DFT results

We ran r2SCAN shifted to the HSE06 gap on monoclinic GaP3O9 in No. 9 and found that its E_onset (direct absorption, α = 1/μm) is 7.84 eV, its theoretical excess of the optical onset over the energy gap is 0.58 eV, its E_onset (direct absorption, α = 10/μm) is 8.70 eV, its linear absorption coefficient (direct transitions, 589 nm) is 0.00 per μm and its ideal PCE at 0.5 μm absorber thickness (direct transitions only) is 0.0 %.

When monoclinic Na2Ti(BO3)2 in No. 12 is calculated with r2SCAN shifted to the HSE06 gap, the E_onset (direct absorption, α = 1/μm) is 4.54 eV, the theoretical excess of the optical onset over the energy gap is 0.43 eV, the E_onset (direct absorption, α = 10/μm) is 4.71 eV, the linear absorption coefficient (direct transitions, 589 nm) is 0.00 per μm and the ideal PCE at 0.5 μm absorber thickness (direct transitions only) is 0.0 %.

We ran r2SCAN+rVV10 shifted to the HSE06 gap on orthorhombic C14H16CuN6S2 in No. 36 and found that its E_onset (direct absorption, α = 1/μm) is 3.27 eV, its theoretical excess of the optical onset over the energy gap is 0.11 eV, its E_onset (direct absorption, α = 10/μm) is 3.50 eV, its linear absorption coefficient (direct transitions, 589 nm) is 0.00 per μm and its ideal PCE at 0.5 μm absorber thickness (direct transitions only) is 2.3 %.

We ran r2SCAN+U shifted to the HSE06 gap on monoclinic MgNiAs2O7 in No. 14 and found that its E_onset (direct absorption, α = 1/μm) is 5.05 eV, its theoretical excess of the optical onset over the energy gap is 0.33 eV, its E_onset (direct absorption, α = 10/μm) is 5.65 eV, its linear absorption coefficient (direct transitions, 589 nm) is 0.00 per μm and its ideal PCE at 0.5 μm absorber thickness (direct transitions only) is 0.0 %.

When tetragonal CrPaF6 in No. 139 is calculated with r2SCAN+U shifted to the HSE06 gap, the E_onset (direct absorption, α = 1/μm) is 3.84 eV, the theoretical excess of the optical onset over the energy gap is 0.45 eV, the E_onset (direct absorption, α = 10/μm) is 4.30 eV, the linear absorption coefficient (direct transitions, 589 nm) is 0.00 per μm and the ideal PCE at 0.5 μm absorber thickness (direct transitions only) is 0.3 %.

We ran r2SCAN shifted to the HSE06 gap on triclinic Bi4Cu3V2O14 in No. 2 and found that its E_onset (direct absorption, α = 1/μm) is 3.63 eV, its theoretical excess of the optical onset over the energy gap is 0.08 eV, its E_onset (direct absorption, α = 10/μm) is 3.91 eV, its linear absorption coefficient (direct transitions, 589 nm) is 0.00 per μm and its ideal PCE at 0.5 μm absorber thickness (direct transitions only) is 0.6 %.

We ran r2SCAN+rVV10 shifted to the HSE06 gap on monoclinic Tl3Cu3Ta2S8 in No. 5 and found that its E_onset (direct absorption, α = 1/μm) is 3.10 eV, its theoretical excess of the optical onset over the energy gap is 0.48 eV, its E_onset (direct absorption, α = 10/μm) is 3.29 eV, its linear absorption coefficient (direct transitions, 589 nm) is 0.00 per μm and its ideal PCE at 0.5 μm absorber thickness (direct transitions only) is 3.0 %.

When K3Tb2ErO6 in C2/m is calculated with r2SCAN shifted to the HSE06 gap (remark: 4f levels left out), the E_onset (direct absorption, α = 1/μm) is 5.73 eV, the theoretical excess of the optical onset over the energy gap is 0.21 eV, the E_onset (direct absorption, α = 10/μm) is 5.86 eV, the linear absorption coefficient (direct transitions, 589 nm) is 0.00 per μm and the ideal PCE at 0.5 μm absorber thickness (direct transitions only) is 0.0 %.

When rhombohedral CsTl2AcCl6 in No. 146 is calculated with r2SCAN+rVV10 shifted to the HSE06 gap, the E_onset (direct absorption, α = 1/μm) is 5.32 eV, the theoretical excess of the optical onset over the energy gap is 0.22 eV, the E_onset (direct absorption, α = 10/μm) is 5.39 eV, the linear absorption coefficient (direct transitions, 589 nm) is 0.00 per μm and the ideal PCE at 0.5 μm absorber thickness (direct transitions only) is 0.0 %.

We ran r2SCAN+rVV10 shifted to the HSE06 gap on monoclinic NaAsF4 in No. 14 and found that its E_onset (direct absorption, α = 1/μm) is 6.78 eV, its theoretical excess of the optical onset over the energy gap is 0.11 eV, its E_onset (direct absorption, α = 10/μm) is 6.88 eV, its linear absorption coefficient (direct transitions, 589 nm) is 0.00 per μm and its ideal PCE at 0.5 μm absorber thickness (direct transitions only) is 0.0 %.

When Cu2PdF8 in P21/c is calculated with r2SCAN shifted to the HSE06 gap, the E_onset (direct absorption, α = 1/μm) is 2.84 eV, the theoretical excess of the optical onset over the energy gap is 0.01 eV, the E_onset (direct absorption, α = 10/μm) is 2.98 eV, the linear absorption coefficient (direct transitions, 589 nm) is 0.00 per μm and the ideal PCE at 0.5 μm absorber thickness (direct transitions only) is 6.4 %.

When monoclinic LaFeWO6 in No. 7 is calculated with r2SCAN+U shifted to the HSE06 gap, the E_onset (direct absorption, α = 1/μm) is 3.36 eV, the theoretical excess of the optical onset over the energy gap is 0.11 eV, the E_onset (direct absorption, α = 10/μm) is 3.63 eV, the linear absorption coefficient (direct transitions, 589 nm) is 0.00 per μm and the ideal PCE at 0.5 μm absorber thickness (direct transitions only) is 1.9 %.

When monoclinic Na2CoTeO6 in No. 9 is calculated with r2SCAN+U shifted to the HSE06 gap, the E_onset (direct absorption, α = 1/μm) is 3.23 eV, the theoretical excess of the optical onset over the energy gap is 0.01 eV, the E_onset (direct absorption, α = 10/μm) is 3.55 eV, the linear absorption coefficient (direct transitions, 589 nm) is 0.00 per μm and the ideal PCE at 0.5 μm absorber thickness (direct transitions only) is 2.6 %.

We ran r2SCAN shifted to the HSE06 gap on monoclinic RbBiMo2O8 in No. 14 and found that its E_onset (direct absorption, α = 1/μm) is 4.06 eV, its theoretical excess of the optical onset over the energy gap is 0.00 eV, its E_onset (direct absorption, α = 10/μm) is 4.08 eV, its linear absorption coefficient (direct transitions, 589 nm) is 0.00 per μm and its ideal PCE at 0.5 μm absorber thickness (direct transitions only) is 0.0 %.

When monoclinic BiN2F3 in No. 11 is calculated with r2SCAN shifted to the HSE06 gap+SOC, the E_onset (direct absorption, α = 1/μm) is 5.76 eV, the theoretical excess of the optical onset over the energy gap is 0.07 eV, the E_onset (direct absorption, α = 10/μm) is 5.76 eV, the linear absorption coefficient (direct transitions, 589 nm) is 0.00 per μm and the ideal PCE at 0.5 μm absorber thickness (direct transitions only) is 0.0 %.

We ran r2SCAN shifted to the HSE06 gap on rhombohedral CsHf2(AsO4)3 in No. 167 and found that its E_onset (direct absorption, α = 1/μm) is 7.06 eV, its theoretical excess of the optical onset over the energy gap is 0.57 eV, its E_onset (direct absorption, α = 10/μm) is 7.25 eV, its linear absorption coefficient (direct transitions, 589 nm) is 0.00 per μm and its ideal PCE at 0.5 μm absorber thickness (direct transitions only) is 0.0 %.

We ran r2SCAN+U shifted to the HSE06 gap on orthorhombic LaTiF6 in No. 71 and found that its E_onset (direct absorption, α = 1/μm) is 3.31 eV, its theoretical excess of the optical onset over the energy gap is 0.21 eV, its E_onset (direct absorption, α = 10/μm) is 5.99 eV, its linear absorption coefficient (direct transitions, 589 nm) is 0.00 per μm and its ideal PCE at 0.5 μm absorber thickness (direct transitions only) is 0.5 %.

When monoclinic RbBiIF3 in No. 12 is calculated with r2SCAN shifted to the HSE06 gap+SOC, the E_onset (direct absorption, α = 1/μm) is 3.14 eV, the theoretical excess of the optical onset over the energy gap is 0.10 eV, the E_onset (direct absorption, α = 10/μm) is 3.43 eV, the linear absorption coefficient (direct transitions, 589 nm) is 0.00 per μm and the ideal PCE at 0.5 μm absorber thickness (direct transitions only) is 3.0 %.

We ran r2SCAN+U shifted to the HSE06 gap on triclinic Li6V2O7 in No. 2 and found that its E_onset (direct absorption, α = 1/μm) is 3.09 eV, its theoretical excess of the optical onset over the energy gap is 0.10 eV, its E_onset (direct absorption, α = 10/μm) is 3.32 eV, its linear absorption coefficient (direct transitions, 589 nm) is 0.00 per μm and its ideal PCE at 0.5 μm absorber thickness (direct transitions only) is 2.8 %.

When monoclinic Pb7V4O8F18 in No. 14 is calculated with r2SCAN shifted to the HSE06 gap, the E_onset (direct absorption, α = 1/μm) is 3.77 eV, the theoretical excess of the optical onset over the energy gap is 0.07 eV, the E_onset (direct absorption, α = 10/μm) is 4.41 eV, the linear absorption coefficient (direct transitions, 589 nm) is 0.00 per μm and the ideal PCE at 0.5 μm absorber thickness (direct transitions only) is 0.3 %.

When monoclinic C7H8N2O in No. 4 is calculated with r2SCAN+rVV10 shifted to the HSE06 gap, the E_onset (direct absorption, α = 1/μm) is 4.83 eV, the theoretical excess of the optical onset over the energy gap is 0.21 eV, the E_onset (direct absorption, α = 10/μm) is 4.87 eV, the linear absorption coefficient (direct transitions, 589 nm) is 0.00 per μm and the ideal PCE at 0.5 μm absorber thickness (direct transitions only) is 0.0 %.

When C6H16F6N2OTi in P-1 is calculated with r2SCAN+rVV10 shifted to the HSE06 gap, the E_onset (direct absorption, α = 1/μm) is 6.20 eV, the theoretical excess of the optical onset over the energy gap is 0.01 eV, the E_onset (direct absorption, α = 10/μm) is 7.09 eV, the linear absorption coefficient (direct transitions, 589 nm) is 0.00 per μm and the ideal PCE at 0.5 μm absorber thickness (direct transitions only) is 0.0 %.

When monoclinic Na2YAcS4 in No. 10 is calculated with r2SCAN+rVV10 shifted to the HSE06 gap, the E_onset (direct absorption, α = 1/μm) is 3.72 eV, the theoretical excess of the optical onset over the energy gap is 0.37 eV, the E_onset (direct absorption, α = 10/μm) is 3.96 eV, the linear absorption coefficient (direct transitions, 589 nm) is 0.00 per μm and the ideal PCE at 0.5 μm absorber thickness (direct transitions only) is 0.5 %.

When Li2MnI4 in I-42m is calculated with r2SCAN+U+rVV10 shifted to the HSE06 gap, the E_onset (direct absorption, α = 1/μm) is 4.60 eV, the theoretical excess of the optical onset over the energy gap is 0.11 eV, the E_onset (direct absorption, α = 10/μm) is 4.77 eV, the linear absorption coefficient (direct transitions, 589 nm) is 0.00 per μm and the ideal PCE at 0.5 μm absorber thickness (direct transitions only) is 0.0 %.

We ran r2SCAN shifted to the HSE06 gap on orthorhombic Ca(HF2)F in No. 64 and found that its E_onset (direct absorption, α = 1/μm) is 9.95 eV, its theoretical excess of the optical onset over the energy gap is 0.06 eV, its E_onset (direct absorption, α = 10/μm) is 10.79 eV, its linear absorption coefficient (direct transitions, 589 nm) is 0.00 per μm and its ideal PCE at 0.5 μm absorber thickness (direct transitions only) is 0.0 %.

When triclinic Rb2ZnSnCl6 in No. 1 is calculated with r2SCAN+rVV10 shifted to the HSE06 gap, the E_onset (direct absorption, α = 1/μm) is 4.30 eV, the theoretical excess of the optical onset over the energy gap is 0.17 eV, the E_onset (direct absorption, α = 10/μm) is 4.49 eV, the linear absorption coefficient (direct transitions, 589 nm) is 0.00 per μm and the ideal PCE at 0.5 μm absorber thickness (direct transitions only) is 0.0 %.

We ran r2SCAN shifted to the HSE06 gap+SOC on rhombohedral PbCd(CO3)2 in No. 148 and found that its E_onset (direct absorption, α = 1/μm) is 5.16 eV, its theoretical excess of the optical onset over the energy gap is 0.36 eV, its E_onset (direct absorption, α = 10/μm) is 5.16 eV, its linear absorption coefficient (direct transitions, 589 nm) is 0.00 per μm and its ideal PCE at 0.5 μm absorber thickness (direct transitions only) is 0.0 %.

When NaPaCl6 in R-3 is calculated with r2SCAN+rVV10 shifted to the HSE06 gap, the E_onset (direct absorption, α = 1/μm) is 4.35 eV, the theoretical excess of the optical onset over the energy gap is 0.03 eV, the E_onset (direct absorption, α = 10/μm) is 4.61 eV, the linear absorption coefficient (direct transitions, 589 nm) is 0.00 per μm and the ideal PCE at 0.5 μm absorber thickness (direct transitions only) is 0.0 %.

We ran r2SCAN shifted to the HSE06 gap on orthorhombic NbAsO4 in No. 52 and found that its E_onset (direct absorption, α = 1/μm) is 4.13 eV, its theoretical excess of the optical onset over the energy gap is 0.44 eV, its E_onset (direct absorption, α = 10/μm) is 4.27 eV, its linear absorption coefficient (direct transitions, 589 nm) is 0.00 per μm and its ideal PCE at 0.5 μm absorber thickness (direct transitions only) is 0.0 %.

When monoclinic C10H10AuClN2S2 in No. 15 is calculated with r2SCAN+rVV10 shifted to the HSE06 gap, the E_onset (direct absorption, α = 1/μm) is 3.21 eV, the theoretical excess of the optical onset over the energy gap is 0.12 eV, the E_onset (direct absorption, α = 10/μm) is 3.23 eV, the linear absorption coefficient (direct transitions, 589 nm) is 0.00 per μm and the ideal PCE at 0.5 μm absorber thickness (direct transitions only) is 2.6 %.

When triclinic CsRe3O6F10 in No. 2 is calculated with r2SCAN shifted to the HSE06 gap, the E_onset (direct absorption, α = 1/μm) is 5.27 eV, the theoretical excess of the optical onset over the energy gap is 0.29 eV, the E_onset (direct absorption, α = 10/μm) is 6.01 eV, the linear absorption coefficient (direct transitions, 589 nm) is 0.00 per μm and the ideal PCE at 0.5 μm absorber thickness (direct transitions only) is 0.0 %.

When Ca2GaAlO5 in Cmc21 is calculated with r2SCAN shifted to the HSE06 gap, the E_onset (direct absorption, α = 1/μm) is 5.47 eV, the theoretical excess of the optical onset over the energy gap is 0.24 eV, the E_onset (direct absorption, α = 10/μm) is 6.28 eV, the linear absorption coefficient (direct transitions, 589 nm) is 0.00 per μm and the ideal PCE at 0.5 μm absorber thickness (direct transitions only) is 0.0 %.